First-principles data

Mg3MoO6 (R3) was studied in DFT-HSE06, where its calculated smallest direct gap equals 3.991 eV.
Within DFT-r2SCAN, Ta3Nb2VAs3P3 (C2) (+4.5% uniaxial strain along [001], other dimensions held) is found to have an energy relative to the unstrained cell of 35.52 meV/atom and a uniaxial stress, positive in tension of 14.67 GPa.